Relaxed structures from a DFT study of Pd at the Σ7 (21-30)[0001] symmetric tilt grain boundary in hcp Ru

They can include metastable forms and reference structures, such as a clean host or a free molecule. Learned potentials proposed many of the starting structures, and made any amorphous part.

A periodic cell (PdRu107), relaxed in r2SCAN with the first 16 atoms held:
108
Lattice="4.2623 7.1544 0 -4.2623 7.1544 0 0 0 24.4834" pbc="T T T"
Ru 1.066 2.713 0.559
Ru -1.065 4.311 0.594
Ru 1.066 9.867 0.559
Ru -1.065 11.465 0.594
Ru -3.196 7.284 0.99
Ru 1.066 7.285 0.99
Ru -1.065 8.839 1.774
Ru 3.197 8.84 1.774
Ru 1.066 2.329 22.514
Ru 1.066 9.484 22.514
Ru -1.065 6.449 23.426
Ru 3.197 6.448 23.426
Ru 1.066 4.989 23.677
Ru 1.066 12.144 23.677
Ru -1.065 8.812 23.876
Ru 3.197 8.812 23.876
Ru 1.066 4.816 2.067
Ru 1.066 11.97 2.066
Ru -1.065 6.303 2.337
Ru 3.197 6.302 2.338
Ru 1.066 2.239 3.127
Ru 1.066 9.393 3.127
Ru -1.065 3.787 3.299
Ru -1.065 10.941 3.3
Ru 1.066 6.85 3.83
Ru -3.196 6.85 3.83
Ru -1.065 8.368 4.285
Ru 3.198 8.367 4.285
Ru 1.067 4.299 4.77
Ru 1.066 11.454 4.77
Ru -1.065 5.84 5.03
Ru 3.198 5.84 5.032
Ru -3.196 8.887 5.735
Ru 1.066 8.887 5.734
Ru -1.065 3.268 5.978
Ru -1.065 10.421 5.982
Ru -3.197 6.352 6.515
Ru 1.066 6.352 6.515
Ru -1.065 7.876 6.919
Ru 3.197 7.876 6.917
Ru 1.066 3.798 7.438
Ru 1.065 10.952 7.438
Ru -1.065 5.328 7.667
Ru -1.065 12.483 7.671
Ru -3.194 8.405 8.394
Ru 1.064 8.405 8.394
Ru -1.065 2.781 8.666
Ru -1.065 9.937 8.669
Ru -3.197 5.846 9.106
Ru 1.067 5.847 9.106
Ru -1.065 7.365 9.548
Ru 3.197 7.363 9.541
Ru 1.074 3.281 10.14
Ru 1.059 10.436 10.141
Ru -1.065 4.825 10.264
Ru -1.066 11.994 10.284
Ru -3.185 7.883 11.149
Ru 1.055 7.882 11.148
Ru -1.066 2.256 11.348
Ru -1.065 9.36 11.428
Ru -3.189 5.503 11.634
Ru 1.058 5.503 11.634
Ru 1.05 2.843 12.834
Ru -1.065 4.449 12.805
Ru 1.082 9.997 12.834
Ru -1.065 11.595 12.82
Pd 3.197 7.102 12.976
Ru -1.066 7.029 13.211
Ru -3.175 5.484 14.022
Ru 1.044 5.485 14.022
Ru -1.065 2.35 14.348
Ru -1.065 9.496 14.309
Ru -3.184 7.992 14.591
Ru 1.053 7.992 14.591
Ru -1.065 4.907 15.378
Ru -1.065 12.076 15.38
Ru 1.067 3.375 15.552
Ru 1.065 10.53 15.552
Ru 3.197 7.45 16.129
Ru -1.065 7.464 16.079
Ru -3.192 5.942 16.538
Ru 1.062 5.942 16.538
Ru -1.065 2.86 17.019
Ru -1.065 10.026 17.011
Ru -3.19 8.479 17.278
Ru 1.061 8.479 17.279
Ru -1.065 5.429 17.991
Ru 3.197 5.427 17.995
Ru 1.065 3.894 18.237
Ru 1.068 11.049 18.237
Ru 3.197 7.964 18.749
Ru -1.066 7.964 18.762
Ru -3.193 6.441 19.17
Ru 1.063 6.441 19.17
Ru -1.065 3.367 19.695
Ru -1.066 10.519 19.693
Ru 1.065 1.833 19.915
Ru 1.067 8.987 19.915
Ru -1.065 5.913 20.645
Ru 3.197 5.913 20.646
Ru 1.067 4.386 20.921
Ru 1.065 11.54 20.921
Ru -1.065 8.474 21.35
Ru 3.198 8.472 21.351
Ru -3.197 6.958 21.799
Ru 1.066 6.958 21.799
Ru -1.065 3.902 22.402
Ru -1.065 11.056 22.402

A periodic cell (PdRu107), relaxed in r2SCAN with the first 16 atoms held:
108
Lattice="4.2623 7.1544 0 -4.2623 7.1544 0 0 0 24.4834" pbc="T T T"
Ru 1.066 2.713 0.559
Ru -1.065 4.311 0.594
Ru 1.066 9.867 0.559
Ru -1.065 11.465 0.594
Ru -3.196 7.284 0.99
Ru 1.066 7.285 0.99
Ru -1.065 8.839 1.774
Ru 3.197 8.84 1.774
Ru 1.066 2.329 22.514
Ru 1.066 9.484 22.514
Ru -1.065 6.449 23.426
Ru 3.197 6.448 23.426
Ru 1.066 4.989 23.677
Ru 1.066 12.144 23.677
Ru -1.065 8.812 23.876
Ru 3.197 8.812 23.876
Ru 1.066 4.81 2.069
Ru 1.067 11.965 2.069
Ru -1.065 6.297 2.341
Ru 3.197 6.297 2.341
Ru 1.067 2.221 3.13
Ru 1.065 9.376 3.13
Ru -1.065 3.774 3.298
Ru -1.065 10.93 3.297
Ru -3.198 6.834 3.834
Ru 1.069 6.834 3.834
Ru -1.065 8.347 4.303
Ru 3.198 8.348 4.288
Ru 1.068 4.279 4.772
Ru 1.065 11.434 4.772
Ru -1.065 5.818 5.027
Ru 3.198 5.821 5.033
Ru -3.201 8.866 5.741
Ru 1.071 8.867 5.741
Ru -1.065 3.253 6
Ru -1.065 10.397 5.993
Ru -3.196 6.325 6.513
Ru 1.066 6.325 6.513
Ru -1.065 7.848 6.886
Ru 3.197 7.849 6.918
Ru 1.066 3.774 7.447
Ru 1.066 10.928 7.447
Ru -1.065 5.3 7.67
Ru -1.065 12.443 7.669
Ru -3.222 8.367 8.395
Ru 1.092 8.367 8.395
Ru -1.065 2.74 8.674
Ru -1.065 9.902 8.653
Ru -3.228 5.81 9.095
Ru 1.1 5.81 9.095
Ru 3.198 7.344 9.593
Pd -1.065 7.345 9.656
Ru 1.077 3.22 10.161
Ru 1.056 10.374 10.161
Ru -1.066 4.766 10.255
Ru -1.065 11.951 10.276
Ru -3.234 7.903 11.274
Ru 1.104 7.903 11.274
Ru -1.065 2.207 11.456
Ru -1.065 9.356 11.493
Ru -3.184 5.507 11.612
Ru 1.052 5.506 11.612
Ru -1.065 4.488 12.806
Ru -1.065 11.635 12.802
Ru 1.062 2.903 12.855
Ru 1.071 10.058 12.855
Ru -1.065 7.06 13.238
Ru 3.196 7.068 13.235
Ru -3.199 5.504 14.011
Ru 1.069 5.503 14.011
Ru -1.064 2.385 14.321
Ru -1.065 9.532 14.311
Ru -3.201 8.043 14.578
Ru 1.07 8.043 14.578
Ru -1.065 4.95 15.373
Ru -1.065 12.107 15.373
Ru 1.067 3.407 15.552
Ru 1.065 10.562 15.552
Ru -1.065 7.495 16.07
Ru 3.197 7.492 16.075
Ru -3.195 5.974 16.527
Ru 1.066 5.974 16.527
Ru -1.065 2.89 17.022
Ru -1.065 10.044 17.021
Ru -3.195 8.501 17.277
Ru 1.066 8.501 17.277
Ru -1.065 5.452 17.983
Ru 3.197 5.453 17.983
Ru 1.067 3.919 18.234
Ru 1.066 11.073 18.234
Ru -1.065 7.985 18.756
Ru 3.197 7.985 18.757
Ru -3.196 6.46 19.167
Ru 1.066 6.46 19.167
Ru -1.065 3.384 19.688
Ru -1.065 10.538 19.688
Ru 1.066 1.852 19.912
Ru 1.066 9.006 19.912
Ru -1.065 5.925 20.645
Ru 3.197 5.924 20.644
Ru 1.066 4.396 20.92
Ru 1.066 11.55 20.92
Ru -1.065 8.485 21.347
Ru 3.198 8.485 21.346
Ru -3.196 6.966 21.797
Ru 1.066 6.966 21.797
Ru -1.065 3.905 22.402
Ru -1.065 11.06 22.402

A periodic cell (PdRu107), relaxed in r2SCAN with the first 16 atoms held:
108
Lattice="4.2623 7.1544 0 -4.2623 7.1544 0 0 0 24.4834" pbc="T T T"
Ru 1.066 2.713 0.559
Ru -1.065 4.311 0.594
Ru 1.066 9.867 0.559
Ru -1.065 11.465 0.594
Ru -3.196 7.284 0.99
Ru 1.066 7.285 0.99
Ru -1.065 8.839 1.774
Ru 3.197 8.84 1.774
Ru 1.066 2.329 22.514
Ru 1.066 9.484 22.514
Ru -1.065 6.449 23.426
Ru 3.197 6.448 23.426
Ru 1.066 4.989 23.677
Ru 1.066 12.144 23.677
Ru -1.065 8.812 23.876
Ru 3.197 8.812 23.876
Ru 1.066 4.81 2.071
Ru 1.066 11.964 2.071
Ru -1.065 6.298 2.341
Ru 3.196 6.298 2.342
Ru 1.066 2.227 3.127
Ru 1.066 9.381 3.127
Ru -1.065 3.776 3.301
Ru -1.066 10.93 3.301
Ru -3.196 6.837 3.834
Ru 1.066 6.839 3.834
Ru -1.066 8.355 4.288
Ru 3.199 8.355 4.288
Ru 1.066 4.282 4.772
Ru 1.066 11.437 4.771
Ru -1.064 5.823 5.032
Ru 3.197 5.823 5.032
Ru 1.066 8.865 5.741
Ru -3.197 8.863 5.751
Ru -1.069 3.249 5.989
Ru -1.062 10.403 5.989
Ru -3.197 6.331 6.51
Ru 1.065 6.328 6.517
Ru -1.062 7.849 6.92
Ru 3.193 7.849 6.92
Ru 1.065 3.777 7.442
Ru 1.065 10.934 7.452
Ru -1.068 5.305 7.672
Ru -1.062 12.459 7.672
Ru -3.197 8.377 8.373
Ru 1.065 8.373 8.393
Ru -1.063 2.747 8.671
Ru -1.069 9.901 8.671
Ru -3.196 5.835 9.113
Ru 1.066 5.805 9.106
Ru -1.038 7.341 9.571
Ru 3.17 7.341 9.571
Ru 1.066 10.391 10.14
Ru 1.066 3.248 10.15
Ru -1.059 4.793 10.264
Ru -1.073 11.948 10.265
Pd -3.197 7.869 11.246
Ru 1.066 7.892 11.224
Ru -1.095 2.224 11.433
Ru -1.037 9.378 11.434
Ru -3.197 5.401 11.611
Ru 1.064 5.511 11.629
Ru -1.061 4.481 12.812
Ru 1.065 10.053 12.835
Ru -1.071 11.636 12.812
Ru 1.065 2.909 12.855
Ru -1.024 7.057 13.221
Ru 3.154 7.058 13.221
Ru -3.197 5.522 14.001
Ru 1.066 5.481 14.017
Ru -1.066 2.372 14.311
Ru -1.065 9.526 14.311
Ru -3.197 8.036 14.58
Ru 1.065 8.036 14.585
Ru -1.07 4.944 15.376
Ru -1.061 12.098 15.377
Ru 1.065 10.561 15.544
Ru 1.065 3.399 15.557
Ru -1.064 7.488 16.073
Ru 3.196 7.488 16.073
Ru -3.196 5.972 16.532
Ru 1.066 5.969 16.527
Ru -1.068 2.885 17.02
Ru -1.063 10.039 17.02
Ru -3.197 8.496 17.273
Ru 1.066 8.496 17.275
Ru -1.065 5.448 17.985
Ru 3.196 5.448 17.985
Ru 1.066 3.914 18.234
Ru 1.066 11.07 18.233
Ru -1.066 7.981 18.756
Ru 3.196 7.981 18.756
Ru -3.196 6.456 19.167
Ru 1.066 6.457 19.168
Ru -1.066 3.381 19.688
Ru -1.066 10.535 19.688
Ru 1.066 1.849 19.911
Ru 1.066 9.004 19.911
Ru -1.065 5.922 20.645
Ru 3.197 5.922 20.645
Ru 1.066 4.394 20.919
Ru 1.066 11.548 20.92
Ru -1.065 8.483 21.346
Ru 3.198 8.483 21.346
Ru -3.196 6.965 21.797
Ru 1.066 6.965 21.797
Ru -1.065 3.905 22.402
Ru -1.065 11.059 22.402

A periodic cell (PdRu107), relaxed in r2SCAN with the first 16 atoms held:
108
Lattice="4.2623 7.1544 0 -4.2623 7.1544 0 0 0 24.4834" pbc="T T T"
Ru 1.066 2.713 0.559
Ru -1.065 4.311 0.594
Ru 1.066 9.867 0.559
Ru -1.065 11.465 0.594
Ru -3.196 7.284 0.99
Ru 1.066 7.285 0.99
Ru -1.065 8.839 1.774
Ru 3.197 8.84 1.774
Ru 1.066 2.329 22.514
Ru 1.066 9.484 22.514
Ru -1.065 6.449 23.426
Ru 3.197 6.448 23.426
Ru 1.066 4.989 23.677
Ru 1.066 12.144 23.677
Ru -1.065 8.812 23.876
Ru 3.197 8.812 23.876
Ru 1.066 4.817 2.064
Ru 1.066 11.971 2.066
Ru -1.065 6.303 2.337
Ru 3.196 6.303 2.337
Ru 1.066 2.243 3.127
Ru 1.066 9.397 3.127
Ru -1.064 3.791 3.299
Ru -1.066 10.945 3.299
Ru -3.196 6.854 3.825
Ru 1.066 6.851 3.826
Ru -1.065 8.371 4.285
Ru 3.198 8.371 4.285
Ru 1.066 4.298 4.782
Ru 1.066 11.454 4.771
Ru -1.067 5.845 5.029
Ru 3.2 5.846 5.029
Ru -3.196 8.893 5.737
Ru 1.066 8.891 5.737
Ru -1.068 3.271 5.989
Ru -1.062 10.425 5.989
Ru -3.197 6.366 6.519
Ru 1.066 6.357 6.507
Ru -1.064 7.88 6.916
Ru 3.197 7.88 6.915
Ru 1.066 3.811 7.43
Ru 1.066 10.96 7.436
Ru -1.067 5.335 7.666
Ru -1.063 12.49 7.666
Ru -3.196 8.403 8.37
Ru 1.066 8.405 8.39
Ru -1.102 2.792 8.662
Ru -1.028 9.946 8.662
Ru -3.196 5.862 9.103
Ru 1.067 5.874 9.097
Ru -1.065 7.375 9.544
Ru 3.197 7.375 9.544
Pd 1.066 3.253 10.173
Ru 1.066 10.403 10.18
Ru -1.095 4.853 10.272
Ru -1.035 12.007 10.272
Ru -3.196 7.839 11.168
Ru 1.066 7.857 11.206
Ru -1.089 2.129 11.467
Ru -1.041 9.284 11.466
Ru -3.197 5.506 11.642
Ru 1.065 5.513 11.627
Ru -1.057 4.419 12.794
Ru -1.074 11.573 12.794
Ru 1.067 2.802 12.863
Ru 1.066 9.989 12.852
Ru -1.055 7.002 13.255
Ru 3.185 7.002 13.254
Ru 1.066 5.443 14.009
Ru -3.196 5.451 14.02
Ru -1.068 2.324 14.319
Ru -1.062 9.478 14.319
Ru -3.197 7.991 14.598
Ru 1.066 7.992 14.597
Ru -1.066 4.91 15.367
Ru -1.065 12.064 15.367
Ru 1.066 3.356 15.546
Ru 1.066 10.514 15.55
Ru -1.065 7.45 16.085
Ru 3.197 7.45 16.085
Ru -3.196 5.934 16.532
Ru 1.066 5.934 16.526
Ru -1.065 2.854 17.024
Ru -1.065 10.008 17.024
Ru -3.196 8.463 17.28
Ru 1.066 8.463 17.281
Ru -1.064 5.423 17.984
Ru 3.197 5.423 17.984
Ru 1.066 3.889 18.234
Ru 1.066 11.044 18.236
Ru -1.066 7.959 18.763
Ru 3.197 7.959 18.763
Ru -3.196 6.437 19.166
Ru 1.066 6.437 19.166
Ru -1.065 3.361 19.689
Ru -1.066 10.516 19.689
Ru 1.066 1.831 19.915
Ru 1.066 8.985 19.915
Ru -1.065 5.909 20.642
Ru 3.197 5.909 20.642
Ru 1.066 4.381 20.917
Ru 1.066 11.535 20.917
Ru -1.064 8.469 21.35
Ru 3.198 8.469 21.35
Ru -3.197 6.955 21.797
Ru 1.066 6.955 21.797
Ru -1.065 3.901 22.403
Ru -1.065 11.055 22.403

A periodic cell (PdRu107), relaxed in r2SCAN with the first 16 atoms held:
108
Lattice="4.2623 7.1544 0 -4.2623 7.1544 0 0 0 24.4834" pbc="T T T"
Ru 1.066 2.713 0.559
Ru -1.065 4.311 0.594
Ru 1.066 9.867 0.559
Ru -1.065 11.465 0.594
Ru -3.196 7.284 0.99
Ru 1.066 7.285 0.99
Ru -1.065 8.839 1.774
Ru 3.197 8.84 1.774
Ru 1.066 2.329 22.514
Ru 1.066 9.484 22.514
Ru -1.065 6.449 23.426
Ru 3.197 6.448 23.426
Ru 1.066 4.989 23.677
Ru 1.066 12.144 23.677
Ru -1.065 8.812 23.876
Ru 3.197 8.812 23.876
Ru 1.066 4.813 2.069
Ru 1.066 11.968 2.068
Ru -1.066 6.301 2.339
Ru 3.197 6.301 2.339
Ru 1.066 2.234 3.127
Ru 1.066 9.388 3.126
Ru -1.066 3.783 3.299
Ru -1.065 10.937 3.298
Ru -3.196 6.846 3.832
Ru 1.067 6.846 3.833
Ru -1.064 8.362 4.283
Ru 3.197 8.362 4.283
Ru 1.066 4.294 4.768
Ru 1.066 11.448 4.769
Ru -1.064 5.834 5.031
Ru 3.197 5.834 5.031
Ru -3.196 8.878 5.732
Ru 1.066 8.877 5.735
Ru -1.063 3.259 5.982
Ru -1.066 10.414 5.982
Ru -3.197 6.342 6.509
Ru 1.066 6.341 6.514
Ru -1.066 7.865 6.913
Ru 3.198 7.865 6.913
Ru 1.066 10.939 7.441
Ru 1.066 3.783 7.451
Ru -1.067 5.32 7.668
Ru -1.063 12.475 7.669
Ru -3.196 8.396 8.391
Ru 1.066 8.395 8.386
Ru -1.069 2.767 8.668
Ru -1.061 9.922 8.668
Ru -3.195 5.845 9.104
Ru 1.067 5.833 9.108
Ru -1.058 7.346 9.535
Ru 3.191 7.346 9.534
Ru 1.067 3.275 10.112
Ru 1.067 10.408 10.139
Ru -1.069 4.819 10.273
Ru -1.061 11.974 10.273
Ru -3.196 7.849 11.117
Ru 1.067 7.852 11.165
Ru -1.095 2.174 11.402
Ru -1.035 9.328 11.402
Ru -3.196 5.503 11.635
Ru 1.066 5.494 11.649
Pd 1.067 2.84 12.824
Ru -1.117 4.448 12.806
Ru 1.067 9.983 12.831
Ru -1.013 11.602 12.805
Ru -1.07 7.043 13.235
Ru 3.201 7.043 13.236
Ru -3.196 5.475 14.019
Ru 1.066 5.476 14.013
Ru -1.091 2.348 14.33
Ru -1.038 9.503 14.331
Ru -3.196 7.998 14.634
Ru 1.066 7.998 14.589
Ru -1.067 4.925 15.375
Ru -1.062 12.079 15.375
Ru 1.066 3.39 15.58
Ru 1.066 10.531 15.564
Ru -1.058 7.465 16.09
Ru 3.191 7.465 16.09
Ru 1.067 5.948 16.536
Ru -3.196 5.964 16.528
Ru -1.069 2.867 17.023
Ru -1.06 10.021 17.023
Ru -3.196 8.482 17.282
Ru 1.067 8.479 17.284
Ru -1.068 5.435 17.987
Ru 3.201 5.435 17.987
Ru 1.066 3.896 18.224
Ru 1.067 11.051 18.235
Ru -1.066 7.967 18.766
Ru 3.198 7.968 18.766
Ru -3.196 6.444 19.175
Ru 1.066 6.443 19.171
Ru -1.064 3.371 19.691
Ru -1.067 10.526 19.691
Ru 1.066 1.839 19.918
Ru 1.066 8.993 19.916
Ru -1.064 5.915 20.646
Ru 3.196 5.915 20.646
Ru 1.066 4.389 20.926
Ru 1.066 11.543 20.923
Ru -1.064 8.476 21.351
Ru 3.197 8.476 21.351
Ru -3.197 6.96 21.799
Ru 1.066 6.96 21.798
Ru -1.065 3.901 22.405
Ru -1.064 11.055 22.405

A periodic cell (PdRu107), relaxed in r2SCAN with the first 16 atoms held:
108
Lattice="4.2623 7.1544 0 -4.2623 7.1544 0 0 0 24.4834" pbc="T T T"
Ru 1.066 2.713 0.559
Ru -1.065 4.311 0.594
Ru 1.066 9.867 0.559
Ru -1.065 11.465 0.594
Ru -3.196 7.284 0.99
Ru 1.066 7.285 0.99
Ru -1.065 8.839 1.774
Ru 3.197 8.84 1.774
Ru 1.066 2.329 22.514
Ru 1.066 9.484 22.514
Ru -1.065 6.449 23.426
Ru 3.197 6.448 23.426
Ru 1.066 4.989 23.677
Ru 1.066 12.144 23.677
Ru -1.065 8.812 23.876
Ru 3.197 8.812 23.876
Ru 1.066 4.815 2.065
Ru 1.067 11.97 2.065
Ru -1.065 6.3 2.336
Ru 3.197 6.3 2.337
Ru 1.067 2.235 3.126
Ru 1.065 9.389 3.126
Ru -1.065 3.786 3.296
Ru -1.065 10.94 3.295
Ru -3.195 6.846 3.828
Ru 1.066 6.846 3.828
Ru -1.065 8.364 4.282
Ru 3.198 8.362 4.282
Ru 1.067 4.292 4.772
Ru 1.066 11.446 4.772
Ru -1.065 5.835 5.029
Ru 3.198 5.835 5.029
Ru -3.197 8.879 5.733
Ru 1.067 8.879 5.733
Ru -1.065 3.256 5.979
Ru -1.065 10.409 5.994
Ru -3.197 6.347 6.509
Ru 1.066 6.347 6.509
Ru -1.065 7.867 6.914
Ru 3.198 7.868 6.914
Ru 1.063 3.789 7.433
Ru 1.069 10.944 7.433
Ru -1.065 5.325 7.667
Ru -1.065 12.478 7.66
Ru -3.196 8.398 8.394
Ru 1.066 8.398 8.394
Ru -1.065 9.94 8.649
Ru -1.065 2.771 8.666
Ru -3.193 5.833 9.099
Ru 1.065 5.832 9.099
Ru -1.065 7.33 9.521
Ru 3.198 7.335 9.533
Ru 1.039 3.257 10.147
Ru 1.095 10.411 10.147
Ru -1.065 4.817 10.271
Ru -1.065 11.978 10.271
Ru -3.25 7.826 11.134
Ru 1.121 7.827 11.136
Ru -1.065 2.177 11.413
Pd -1.065 9.268 11.434
Ru -3.193 5.494 11.633
Ru 1.062 5.495 11.633
Ru 1.035 2.829 12.844
Ru -1.065 4.436 12.802
Ru 1.097 9.983 12.843
Ru -1.065 11.593 12.789
Ru -1.066 6.982 13.328
Ru 3.197 7.001 13.276
Ru -3.2 5.455 14.02
Ru 1.07 5.455 14.02
Ru -1.065 2.351 14.328
Ru -1.064 9.514 14.336
Ru -3.196 8.007 14.609
Ru 1.065 8.007 14.609
Ru -1.065 4.933 15.367
Ru -1.065 12.082 15.371
Ru 1.064 3.379 15.558
Ru 1.068 10.533 15.558
Ru -1.064 7.468 16.096
Ru 3.198 7.469 16.088
Ru -3.197 5.952 16.534
Ru 1.068 5.952 16.534
Ru -1.065 2.863 17.025
Ru -1.065 10.015 17.017
Ru -3.196 8.477 17.284
Ru 1.067 8.477 17.284
Ru -1.065 5.433 17.987
Ru 3.197 5.433 17.986
Ru 1.067 3.898 18.235
Ru 1.066 11.052 18.235
Ru -1.065 7.969 18.769
Ru 3.197 7.968 18.767
Ru -3.196 6.445 19.171
Ru 1.067 6.445 19.171
Ru -1.065 3.372 19.692
Ru -1.065 10.526 19.694
Ru 1.066 1.841 19.918
Ru 1.067 8.995 19.918
Ru -1.065 5.916 20.644
Ru 3.197 5.915 20.645
Ru 1.066 4.388 20.921
Ru 1.067 11.542 20.921
Ru -1.065 8.475 21.351
Ru 3.198 8.474 21.351
Ru -3.196 6.959 21.8
Ru 1.066 6.959 21.8
Ru -1.065 3.902 22.404
Ru -1.065 11.057 22.403

A periodic cell (PdRu107), relaxed in r2SCAN with the first 16 atoms held:
108
Lattice="4.2623 7.1544 0 -4.2623 7.1544 0 0 0 24.4834" pbc="T T T"
Ru 1.066 2.713 0.559
Ru -1.065 4.311 0.594
Ru 1.066 9.867 0.559
Ru -1.065 11.465 0.594
Ru -3.196 7.284 0.99
Ru 1.066 7.285 0.99
Ru -1.065 8.839 1.774
Ru 3.197 8.84 1.774
Ru 1.066 2.329 22.514
Ru 1.066 9.484 22.514
Ru -1.065 6.449 23.426
Ru 3.197 6.448 23.426
Ru 1.066 4.989 23.677
Ru 1.066 12.144 23.677
Ru -1.065 8.812 23.876
Ru 3.197 8.812 23.876
Ru 1.066 4.815 2.069
Ru 1.066 11.969 2.07
Ru -1.065 6.302 2.339
Ru 3.197 6.302 2.339
Ru 1.066 2.238 3.13
Ru 1.066 9.392 3.13
Ru -1.065 3.785 3.302
Ru -1.065 10.94 3.302
Ru -3.196 6.849 3.832
Ru 1.066 6.849 3.833
Ru -1.065 8.367 4.29
Ru 3.198 8.367 4.29
Ru 1.066 4.296 4.776
Ru 1.066 11.451 4.776
Ru -1.066 5.839 5.034
Ru 3.199 5.838 5.034
Ru -3.196 8.884 5.743
Ru 1.066 8.885 5.744
Ru -1.065 3.265 5.991
Ru -1.065 10.419 5.991
Ru -3.197 6.351 6.517
Ru 1.066 6.352 6.512
Ru -1.064 7.873 6.929
Ru 3.197 7.873 6.928
Ru 1.066 3.799 7.443
Ru 1.066 10.953 7.446
Ru -1.063 5.329 7.673
Ru -1.066 12.483 7.673
Ru -3.196 8.405 8.406
Ru 1.066 8.402 8.404
Ru -1.065 2.778 8.674
Ru -1.065 9.932 8.674
Ru -3.195 5.847 9.105
Ru 1.067 5.839 9.114
Ru -1.068 7.367 9.576
Ru 3.2 7.367 9.576
Ru 1.067 3.275 10.157
Ru 1.067 10.43 10.151
Ru -1.068 4.834 10.272
Ru -1.062 11.987 10.272
Ru -3.195 7.932 11.215
Ru 1.067 7.889 11.199
Ru -1.068 2.213 11.432
Ru -1.063 9.368 11.431
Ru -3.197 5.532 11.629
Ru 1.066 5.511 11.607
Ru 1.066 2.918 12.828
Ru -1.099 4.489 12.807
Ru 1.066 10.054 12.825
Ru -1.03 11.643 12.808
Ru -1.14 7.097 13.148
Ru 3.269 7.096 13.149
Ru -3.196 5.502 14.017
Pd 1.065 5.532 14.036
Ru -1.062 2.375 14.298
Ru -1.068 9.529 14.299
Ru -3.197 8.054 14.548
Ru 1.065 8.068 14.537
Ru -1.091 4.914 15.39
Ru -1.04 12.069 15.39
Ru 1.066 10.524 15.55
Ru 1.066 3.356 15.573
Ru -1.057 7.471 16.045
Ru 3.189 7.471 16.044
Ru -3.196 5.968 16.536
Ru 1.066 5.946 16.563
Ru -1.068 2.867 17.018
Ru -1.062 10.021 17.018
Ru -3.196 8.494 17.254
Ru 1.066 8.48 17.261
Ru -1.071 5.438 17.989
Ru 3.203 5.438 17.989
Ru 1.066 3.904 18.228
Ru 1.066 11.056 18.225
Ru -1.068 7.967 18.749
Ru 3.199 7.966 18.75
Ru -3.196 6.44 19.174
Ru 1.066 6.438 19.163
Ru -1.066 3.368 19.686
Ru -1.065 10.523 19.686
Ru 1.066 1.835 19.91
Ru 1.066 8.989 19.908
Ru -1.064 5.914 20.645
Ru 3.195 5.914 20.645
Ru 1.066 4.386 20.92
Ru 1.066 11.541 20.919
Ru -1.063 8.476 21.344
Ru 3.197 8.476 21.344
Ru -3.196 6.96 21.795
Ru 1.066 6.961 21.798
Ru -1.065 3.903 22.403
Ru -1.065 11.057 22.403

A slab (PdRu107, net moment 6.7 μB), relaxed in r2SCAN with the first 16 atoms held:
108
Lattice="4.2623 7.1544 0 -4.2623 7.1544 0 0 0 36.46" pbc="T T F"
Ru 1.067 2.347 16.278
Ru 1.067 9.502 16.278
Ru -1.064 6.462 17.182
Ru 3.198 6.462 17.182
Ru 1.067 4.999 17.436
Ru 1.067 12.153 17.436
Ru -1.064 8.826 17.639
Ru 3.198 8.826 17.639
Ru 1.067 2.718 18.807
Ru -1.064 4.32 18.838
Ru 1.067 9.873 18.807
Ru -1.064 11.473 18.838
Ru -3.195 7.293 19.244
Ru 1.067 7.293 19.244
Ru -1.064 8.841 20.022
Ru 3.198 8.842 20.022
Ru -1.064 4.442 6.503
Ru -1.064 11.597 6.503
Ru 1.067 2.882 6.757
Ru 1.067 10.037 6.757
Ru -1.064 6.93 7.323
Ru 3.198 6.93 7.323
Ru -3.195 5.443 7.581
Ru 1.067 5.443 7.581
Ru -1.064 2.341 8.142
Ru -1.064 9.495 8.142
Ru -3.195 8.003 8.432
Ru 1.067 8.003 8.432
Ru -1.064 4.934 9.028
Ru -1.064 12.088 9.028
Ru 1.067 3.41 9.303
Ru 1.067 10.564 9.303
Ru -1.064 7.469 9.899
Ru 3.198 7.469 9.899
Ru -3.195 5.951 10.221
Ru 1.067 5.951 10.221
Ru -1.064 2.875 10.799
Ru -1.064 10.03 10.799
Ru -3.195 8.494 11.066
Ru 1.067 8.494 11.066
Ru -1.064 5.438 11.723
Ru 3.198 5.438 11.723
Ru 1.067 3.908 11.99
Ru 1.067 11.062 11.99
Ru -1.064 7.978 12.538
Ru 3.198 7.978 12.538
Ru -3.195 6.455 12.91
Ru 1.067 6.455 12.91
Ru -1.064 3.386 13.449
Ru -1.064 10.541 13.449
Ru 1.067 1.853 13.683
Ru 1.067 9.008 13.683
Ru -1.064 5.928 14.39
Ru 3.198 5.928 14.39
Ru 1.067 4.403 14.683
Ru 1.067 11.557 14.683
Ru -1.064 8.488 15.116
Ru 3.198 8.488 15.116
Ru -3.195 6.971 15.552
Ru 1.067 6.971 15.552
Ru -1.064 3.915 16.167
Ru -1.064 11.07 16.167
Ru 1.067 4.814 20.318
Ru 1.067 11.97 20.315
Ru -1.064 6.302 20.598
Ru 3.198 6.302 20.598
Ru 1.067 2.237 21.374
Ru 1.067 9.392 21.374
Ru -1.065 3.786 21.545
Ru -1.064 10.94 21.545
Ru -3.195 6.846 22.09
Ru 1.067 6.847 22.09
Ru -1.063 8.363 22.532
Ru 3.197 8.363 22.532
Ru 1.067 4.296 23.024
Ru 1.067 11.451 23.025
Ru -1.06 5.836 23.304
Ru 3.194 5.836 23.304
Ru -3.196 8.882 23.976
Ru 1.067 8.878 23.975
Ru -1.064 3.267 24.221
Ru -1.065 10.421 24.221
Ru -3.195 6.334 24.777
Ru 1.067 6.332 24.805
Ru -1.065 7.858 25.147
Ru 3.199 7.858 25.147
Ru 1.067 3.788 25.694
Ru 1.067 10.943 25.688
Ru -1.066 5.311 25.971
Ru -1.063 12.466 25.971
Ru -3.196 8.412 26.616
Ru 1.067 8.396 26.621
Ru -1.063 2.777 26.901
Ru -1.065 9.932 26.901
Ru -3.195 5.839 27.431
Ru 1.067 5.841 27.455
Ru -1.068 7.343 27.789
Ru 3.201 7.343 27.789
Ru 1.067 3.296 28.328
Ru 1.067 10.408 28.356
Ru -1.108 4.79 28.612
Ru -1.02 11.945 28.612
Ru -3.196 7.739 29.206
Ru 1.067 7.854 29.182
Ru -1.022 2.249 29.439
Ru -1.107 9.404 29.439
Ru -3.196 5.479 29.955
Pd 1.067 5.389 30.096
